With r2SCAN, we obtain for the (11-20) surface of GaAl2Ge2As3 (space group R3m) a non-dissociative NH3 adsorption energy with the r2SCAN functional of -1.69 eV. Calculations on the (10-1) La5NSe4 surface (space group No. 12) with r2SCAN yield a non-dissociative NH3 adsorption energy with the r2SCAN functional of -0.77 eV. Calculations on the (101) surface of Ca4GaGe (space group P4/mmm) with r2SCAN yield a non-dissociative NH3 adsorption energy with the r2SCAN functional of -0.78 eV. With r2SCAN, we obtain for the (105) ThGeO surface (space group No. 141) a non-dissociative NH3 adsorption energy with the r2SCAN functional of -1.04 eV. With r2SCAN, we obtain for the (310) ordered ScSe0.8S0.2 surface (space group No. 87) a non-dissociative NH3 adsorption energy with the r2SCAN functional of -0.93 eV. With r2SCAN, we obtain for the (100) surface of ZnV2O4 (space group Fd-3m) a non-dissociative NH3 adsorption energy with the r2SCAN functional of -1.29 eV. With r2SCAN, we obtain for the (001) surface of Sr3Zn2Sn2 (space group Immm) a non-dissociative NH3 adsorption energy with the r2SCAN functional of -0.67 eV. With r2SCAN, we obtain for the (0001) CaZn2N2 surface (space group No. 164) a non-dissociative NH3 adsorption energy with the r2SCAN functional of -0.56 eV. With r2SCAN, we obtain for the (011) Ba6ZnSnO2 surface (space group No. 38) a non-dissociative NH3 adsorption energy with the r2SCAN functional of -0.65 eV. Calculations on the (10-10) ScZrBi2 surface (space group No. 164) with r2SCAN yield a non-dissociative NH3 adsorption energy with the r2SCAN functional of -1.21 eV. Calculations on the (101) LaNiSn surface (space group No. 62) with r2SCAN yield a non-dissociative NH3 adsorption energy with the r2SCAN functional of -0.78 eV. With r2SCAN, we obtain for the (100) TiNi14Si surface (space group No. 38) a non-dissociative NH3 adsorption energy with the r2SCAN functional of -0.62 eV.